Calculated properties

compound, symmetry, case, theory, result
AuHg3O2, Pmma, at the lattice parameters of TlHg3O2, PBE+D3(BJ), average nearest-neighbour interatomic distance 2.196 angstrom; mean bond length between the Au site and its 2 nearest neighbours 1.997 angstrom
MoNbW2, Pmmm, +1.12% [100]/[001] shear strain, PBEsol, average nearest-neighbour interatomic distance 2.740 angstrom; minimum first-shell distance around W 2.740 angstrom; longest center-to-vertex distance in the W coordination polyhedron 2.769 angstrom
ClPW, -, "freestanding sheet, strained +1% along both in-plane axes", PBEsol, average nearest-neighbour interatomic distance 2.457 angstrom; separation of the outermost nuclei along the surface normal 3.322 angstrom; minimum first-shell distance around Cl 2.472 angstrom; longest center-to-vertex distance in the Cl coordination polyhedron 2.472 angstrom
ordered AlP0.2As0.8, I-4, at the lattice parameters of Ga5PAs4, LDA, average nearest-neighbour interatomic distance 2.387 angstrom; mean bond length between the Al site and its 4 nearest neighbours 2.410 angstrom
Pt2S6Sn, -, freestanding sheet, PBE, average nearest-neighbour interatomic distance 2.422 angstrom; separation of the outermost nuclei along the surface normal 2.822 angstrom; unit-cell edge length a 3.617 angstrom; lattice constant b 18.70 angstrom; mean bond length between the S site and its 3 nearest neighbours 2.466 angstrom
NbMoO4, -, "sheet, +1.2% biaxial strain in its plane", PBEsol, average nearest-neighbour interatomic distance 2.038 angstrom; separation of the outermost nuclei along the surface normal 2.357 angstrom; minimum first-shell distance around Nb 2.053 angstrom; longest center-to-vertex distance in the Nb coordination polyhedron 2.081 angstrom
Al2InN6Sc3, Amm2, at the lattice parameters of Sc3GaAl2N6, r2SCAN, average nearest-neighbour interatomic distance 1.975 angstrom; mean bond length between the In site and its 5 nearest neighbours 2.183 angstrom
InIr4LiO8, F-43m, "(001) in-plane biaxial strain of +2%, no out-of-plane cell relaxation", PBE, average nearest-neighbour interatomic distance 2.114 angstrom; minimum first-shell distance around Li 2.236 angstrom; longest center-to-vertex distance in the Li coordination polyhedron 2.236 angstrom
AlAs3In2, I-4m2, at the lattice parameters of In2AlP3, PBE, average nearest-neighbour interatomic distance 2.486 angstrom; mean bond length between the As site and its 4 nearest neighbours 2.513 angstrom
MoSTe, -, freestanding sheet, PBE, average nearest-neighbour interatomic distance 2.511 angstrom; separation of the outermost nuclei along the surface normal 3.841 angstrom; unit-cell edge length a 3.370 angstrom; lattice constant b 17.36 angstrom; mean bond length between the Mo site and its 6 nearest neighbours 2.576 angstrom
CaBe2Ge2-type As2Pt2Sr, -, "+1.5% strain along the [100] axis, no transverse cell relaxation", PBE, average nearest-neighbour interatomic distance 2.719 angstrom; minimum first-shell distance around As 2.540 angstrom; longest center-to-vertex distance in the As coordination polyhedron 2.631 angstrom
Be3Cd3SSe5, P3m1, "(0001) in-plane biaxial strain of -4.5%, no out-of-plane cell relaxation", PBE, average nearest-neighbour interatomic distance 2.295 angstrom; minimum first-shell distance around Se 2.169 angstrom; longest center-to-vertex distance in the Se coordination polyhedron 2.580 angstrom
Rb2MnF6, Fm-3m, "+1.6% biaxial strain in the (111) plane, other dimensions held", PBEsol, average nearest-neighbour interatomic distance 2.089 angstrom; minimum first-shell distance around Mn 1.822 angstrom; longest center-to-vertex distance in the Mn coordination polyhedron 1.822 angstrom
ordered HgS0.75Se0.25, C2/m, at the lattice parameters of Pb4S3Se, r2SCAN, average nearest-neighbour interatomic distance 2.702 angstrom; mean bond length between the Hg site and its 6 nearest neighbours 3.029 angstrom
ordered Hf0.5Zr0.5Mo2, F-43m, "-3% strain along the [001] axis, no transverse cell relaxation", PBE, average nearest-neighbour interatomic distance 2.785 angstrom; minimum first-shell distance around Hf 3.069 angstrom; longest center-to-vertex distance in the Hf coordination polyhedron 3.254 angstrom
willemite-II trisilicon tetranitride, -, "+1.5% strain along the [111] axis, no transverse cell relaxation", PBEsol, average nearest-neighbour interatomic distance 1.752 angstrom; minimum first-shell distance around N 1.751 angstrom; longest center-to-vertex distance in the N coordination polyhedron 1.761 angstrom
CoFeGa2, P4/mmm, "-3.6% strain along the [110] axis, no transverse cell relaxation", PBEsol, average nearest-neighbour interatomic distance 2.404 angstrom; minimum first-shell distance around Fe 2.403 angstrom; longest center-to-vertex distance in the Fe coordination polyhedron 2.462 angstrom
InGaO3, R32, "+2.4% biaxial strain in the (0001) plane, other dimensions held", PBE, average nearest-neighbour interatomic distance 2.093 angstrom; minimum first-shell distance around O 2.047 angstrom; longest center-to-vertex distance in the O coordination polyhedron 2.153 angstrom
C3Ta2V, C2/c, +2.25% [100]/[010] shear strain, r2SCAN, average nearest-neighbour interatomic distance 2.134 angstrom; minimum first-shell distance around V 2.088 angstrom; longest center-to-vertex distance in the V coordination polyhedron 2.302 angstrom
CK6Te, P-6m2, at the lattice parameters of K6CSe, PBEsol, average nearest-neighbour interatomic distance 3.078 angstrom; mean bond length between the Te site and its 5 nearest neighbours 3.328 angstrom
tin(II) sulfide, P63mc, at the lattice parameters of PbS, rev-vdW-DF2, average nearest-neighbour interatomic distance 2.764 angstrom; mean bond length between the Sn site and its 3 nearest neighbours 2.764 angstrom
strontium lanthanum gallate, I4mm, at the lattice parameters of SrYGaO4, PBE, average nearest-neighbour interatomic distance 2.079 angstrom; mean bond length between the La site and its 9 nearest neighbours 2.604 angstrom
MoN2V, P-3m1, "+3% strain along the [0001] axis, no transverse cell relaxation", r2SCAN, average nearest-neighbour interatomic distance 2.117 angstrom; minimum first-shell distance around V 2.086 angstrom; longest center-to-vertex distance in the V coordination polyhedron 2.086 angstrom
Ir6Pt, R-3m, "+1% strain along the [0001] axis, no transverse cell relaxation", PBE, average nearest-neighbour interatomic distance 2.732 angstrom; minimum first-shell distance around Pt 2.745 angstrom; longest center-to-vertex distance in the Pt coordination polyhedron 2.825 angstrom